{"compound": "Na2ZnAlF7 weberite", "method": "r²SCAN", "remark": "has imaginary modes", "high-frequency dielectric constant": 1.96, "refractive index n": 1.40, "birefringence Δn": 0.005, "reflectance R (hν < E_g)": 0.028, "electronic part of the polarisability (α_el) [Å³ per formula unit]": 7.57, "highest LO frequency of the IR-active modes [cm^-1]": 711}
{"compound": "O1 Se1 Th1", "space_group": "No. 129", "method": "HSE06+SOC", "intrinsic carrier concentration at 900 K [cm^-3]": 7.2e+15}
{"compound": "BaPt(BO3)2", "space_group": "R-3", "method": "r²SCAN", "remark": "without LO-TO splitting", "maximum zone-center phonon frequency (no LO-TO splitting) [cm^-1]": 1266}
{"compound": "O6 Pt2 Sr1", "space_group": "No. 162", "method": "r²SCAN", "root-mean-square displacement of strontium along the c axis at 298 K [angstrom]": 0.085, "root-mean-square displacement of strontium perpendicular to the c axis at 298 K [angstrom]": 0.101, "root-mean-square displacement of platinum along the c axis at 298 K [angstrom]": 0.091, "root-mean-square displacement of platinum perpendicular to the c axis at 298 K [angstrom]": 0.067, "root-mean-square displacement of oxygen along the c axis at 298 K [angstrom]": 0.114, "root-mean-square displacement of oxygen perpendicular to the c axis at 298 K [angstrom]": 0.096}
{"compound": "Ni3 Sb4 Zr3", "space_group": "No. 220", "method": "r²SCAN", "high-frequency dielectric constant": 30.3, "vibrational part of the static dielectric constant": 15.6, "refractive index n": 5.51, "birefringence Δn": 0.000, "reflectance R (hν < E_g)": 0.480, "electronic part of the polarisability (α_el) [Å³ per formula unit]": 40.7}
{"compound": "GaAlTeO6", "space_group": "P42nm", "system": "at 600 K", "method": "r²SCAN", "phonon thermal conductivity (κ_ph) [W/m-K]": 10, "isotopically pure lattice thermal conductivity [W/m-K]": 10, "lattice thermal conductivity at a grain size of 100 nm [W/m-K]": 7.1, "lattice contribution to the thermal diffusivity [mm²/s]": 2.7, "C_V/V [MJ/(m³ K)]": 3.72, "heat-capacity-weighted anharmonic phonon linewidth as a percentage of frequency": 2.0}
{"compound": "Ba1 Ge2 Sr3", "space_group": "No. 26", "method": "r²SCAN", "elastic tensor component C44 [GPa]": 16.4, "elastic tensor component C55 [GPa]": 23.5, "elastic tensor component C66 [GPa]": 15.9}
{"compound": "Al1 Ba1 F1 Ge1", "space_group": "No. 129", "system": "T/K = 600", "method": "r²SCAN", "a-axis phonon thermal conductivity κ_ph [W/m-K]": 3.5, "κ_ph ∥ b [W/m-K]": 3.5, "LTC along the c-axis [W/m-K]": 1.4}
{"compound": "Mo3 S8 W1", "space_group": "No. 187", "method": "r²SCAN", "fixed-lattice el-ph contribution to dE_g/dT at room temperature [meV/K]": -0.19, "explicit (electron-phonon) part of the zero-point shift of E_g [meV]": -44, "vibrational correction to the static bandgap at room temperature without lattice expansion [meV]": -76}
{"compound": "O6 Pt1 Sr3", "space_group": "No. 148", "system": "T/K = 600", "method": "r²SCAN", "wavenumber below which modes carry 50% of the heat in a polycrystal with 100 nm grains [cm^-1]": 50, "wavenumber below which modes carry 90% of the heat in a polycrystal with 100 nm grains [cm^-1]": 142}
{"compound": "Ba2MgReN4", "space_group": "P21/m", "system": "at 600 K", "method": "r²SCAN", "remark": "metallic, and in good metals electrons carry most of the heat; the lattice part leaves out scattering by electrons, so may be too high", "phonon thermal conductivity (κ_ph) [W/m-K]": 2.3, "isotopically pure lattice thermal conductivity [W/m-K]": 2.3, "lattice thermal conductivity at a grain size of 100 nm [W/m-K]": 1.7, "lattice contribution to the thermal diffusivity [mm²/s]": 1.0, "C_V/V [MJ/(m³ K)]": 2.28, "heat-capacity-weighted anharmonic phonon linewidth as a percentage of frequency": 4.2}
{"compound": "Ba3 P14", "space_group": "No. 14", "method": "r²SCAN", "high-frequency dielectric constant": 6.69, "vibrational part of the static dielectric constant": 5.66, "refractive index n": 2.59, "birefringence Δn": 0.116, "reflectance R (hν < E_g)": 0.196, "electronic part of the polarisability (α_el) [Å³ per formula unit]": 68.9}
{"compound": "As1 Mg1 P1 Si1", "space_group": "No. 24", "system": "p-type carriers", "method": "HSE06+SOC", "largest ratio of power factor to scattering time at room temperature with a thermopower of at least 100 μV/K in magnitude [×10¹⁰ W/(m K² s)]": 16}
{"compound": "Rb2AgVS4", "space_group": "Fddd", "method": "r2SCAN+rVV10 and r2SCAN", "wavenumber ν̃ of the most intense IR line [cm^-1]": 450, "I_IR of the strongest band [km/mol]": 576, "sum of infrared (IR) band intensities [km/mol]": 1368, "highest LO frequency of the IR-active modes [cm^-1]": 480}
{"compound": "Cu2 In1 O4 Y1", "space_group": "No. 164", "method": "r²SCAN", "energy above the convex hull [meV per atom]": 40, "atomisation energy per atom [eV atom⁻¹]": 5.15, "volumetric mass density [g/cm³]": 5.64}
{"compound": "NaCu3Te2", "space_group": "R-3m", "system": "electrons", "method": "r2SCAN+SOC", "remark": "The undoped crystal's own electrons and holes change the coefficient by 10 μV/K or more up to 10¹⁸ per cm³ at 600 K and up to 10¹⁹ at 900 K, and the second set's often at heavier doping and lower temperature too. Those values hang on the gap, and on giving electrons and holes the same relaxation time. r2SCAN usually makes a gap too narrow. HSE06 gives these bands a gap of 0.79 eV", "largest ratio of power factor to scattering time at room temperature with a thermopower of at least 100 μV/K in magnitude [×10¹⁰ W/(m K² s)]": 1.2, "largest ratio of power factor to scattering time at 600 K with a thermopower of at least 100 μV/K in magnitude [×10¹⁰ W/(m K² s)]": 36}
{"compound": "perovskite BiInO3", "space_group": "No. 33", "method": "r²SCAN", "average frequency weighted by the Bi partial VDOS [cm^-1]": 103, "average frequency weighted by the In partial VDOS [cm^-1]": 171, "average frequency weighted by the O partial VDOS [cm^-1]": 372}
{"compound": "Ca11 Mn2 N10", "space_group": "No. 8", "method": "r2SCAN and HSE06", "maximum longitudinal piezoelectric coefficient e_33* [C/m²]": 1.47, "longitudinal piezoelectric d constant maximised over direction [pC/N]": 35.0, "maximum shear piezoelectric response d_shear [pC/N]": 83.5, "magnitude of the piezoelectric charge constant under hydrostatic pressure [pC/N]": 8.7, "maximum longitudinal piezoelectric voltage coefficient g_33* [mV m/N]": 127, "largest electromechanical coupling k_t² [%]": 10.9}
{"compound": "Au1 Co1 O2", "space_group": "No. 166", "method": "r2SCAN+U", "cell volume per atom [A^3/atom]": 11.0}
{"compound": "Ba2 Ge1 S4", "space_group": "No. 11", "system": "CB electrons", "method": "r2SCAN+SOC", "900 K Seebeck coefficient when doped to 1e+18 carriers per cubic centimeter [uV/K]": -683, "900 K Seebeck coefficient when doped to 1e+19 carriers per cubic centimeter [uV/K]": -485, "900 K Seebeck coefficient when doped to 1e+20 carriers per cubic centimeter [uV/K]": -289, "900 K Seebeck coefficient when doped to 1e+21 carriers per cubic centimeter [uV/K]": -116}
{"compound": "Ba1 Mn2 Nd1 O5", "space_group": "No. 123", "method": "r²SCAN", "ΔE_f [eV atom⁻¹]": -2.78}
{"compound": "Ga1 O7 Sb1 Y2", "space_group": "No. 74", "method": "r²SCAN", "remark": "without LO-TO splitting", "maximum zone-center phonon frequency (no LO-TO splitting) [cm^-1]": 786}
{"compound": "As4 Be1 Cd1 Sn2", "space_group": "No. 82", "method": "r2SCAN+rVV10", "wavenumber shift per unit pressure of the highest-lying mode [cm-1/GPa]": 14.1, "Grüneisen constant of the highest-frequency vibration": 1.86, "minimum mode Grüneisen parameter for frequencies at or above 50 cm-1": -1.5, "bulk modulus (K) [GPa]": 64}
{"compound": "CdI2-type TiCl2", "space_group": "No. 164", "method": "r2SCAN+U+rVV10 and HSE06", "high-frequency dielectric constant": 3.44, "vibrational part of the static dielectric constant": 1.15, "refractive index n": 1.86, "birefringence Δn": 0.251, "reflectance R (hν < E_g)": 0.090, "electronic part of the polarisability (α_el) [Å³ per formula unit]": 7.38}
{"compound": "Ag1 Ba1 O6 Se2", "space_group": "No. 15", "method": "r²SCAN", "remark": "without LO-TO splitting", "maximum zone-center phonon frequency (no LO-TO splitting) [cm^-1]": 843}
{"compound": "La2 O8 Ti2 Zn1", "space_group": "No. 115", "method": "r²SCAN", "single-axis rms displacement u_rms (La, 298 K) [angstrom]": 0.070, "single-axis rms displacement u_rms (Zn, 298 K) [angstrom]": 0.091, "single-axis rms displacement u_rms (Ti, 298 K) [angstrom]": 0.067, "single-axis rms displacement u_rms (O, 298 K) [angstrom]": 0.088}
{"compound": "P2 S8 Zn3", "space_group": "No. 118", "system": "CB electrons", "method": "HSE06+SOC", "peak τ-scaled power factor σS²/τ at room temperature [×10¹⁰ W/(m K² s)]": 5.6, "peak τ-scaled power factor σS²/τ at 600 K [×10¹⁰ W/(m K² s)]": 14, "peak τ-scaled power factor σS²/τ at 900 K [×10¹⁰ W/(m K² s)]": 22}
{"compound": "Ba1 F8 Y2", "space_group": "No. 123", "system": "T/K = 300", "experiment": "Ba1 F8 Y2 (monoclinic, C2/m): thermal conductivity 3.5 W/(m K) (300 K)", "method": "r²SCAN", "a-axis phonon thermal conductivity κ_ph [W/m-K]": 5.0, "κ_ph ∥ b [W/m-K]": 5.0, "LTC along the c-axis [W/m-K]": 3.6}
{"compound": "Ga1 I1 Y1", "space_group": "No. 164", "method": "PBEsol+SOC", "free-carrier plasma frequency [eV]": 1.7, "square root of the mean-square Fermi velocity [×10⁶ m/s]": 0.32, "spin-summed density of states at the Fermi energy [per eV per atom]": 0.29, "electron-phonon coupling strength": 0.18, "transport EPC parameter": 0.18, "energy below which phonons contribute 50% of the transport coupling constant λ_tr [meV]": 16}
{"compound": "Ba2Yb(BO3)2Cl", "space_group": "P21/m", "system": "at 300 K", "method": "r²SCAN", "heat-carrier mean free path (median) [nm]": 21, "thermal-conductivity-weighted median phonon group velocity [km s⁻¹]": 2.1, "median lifetime of heat-carrying phonons [ps]": 7.5}
{"compound": "Mg3HgSe4", "space_group": "Pmn21", "method": "r2SCAN+rVV10 and r2SCAN", "conduction-band Fröhlich electron–phonon coupling constant": 0.881, "polaronic binding energy of a conduction electron [meV]": 23, "polaron effective mass m*_p (electron) [mₑ]": 0.24, "Fröhlich electron-phonon coupling parameter for holes": 2.11, "hole polaron binding energy [meV]": 57, "h⁺ polaron eff. mass [mₑ]": 2.0}
{"compound": "As1 Cu1 Ge1 Se1", "space_group": "No. 160", "method": "r²SCAN", "root-mean-square displacement of copper along the c axis at 298 K [angstrom]": 0.111, "root-mean-square displacement of copper perpendicular to the c axis at 298 K [angstrom]": 0.122, "root-mean-square displacement of germanium along the c axis at 298 K [angstrom]": 0.092, "root-mean-square displacement of germanium perpendicular to the c axis at 298 K [angstrom]": 0.091, "root-mean-square displacement of arsenic along the c axis at 298 K [angstrom]": 0.089, "root-mean-square displacement of arsenic perpendicular to the c axis at 298 K [angstrom]": 0.091}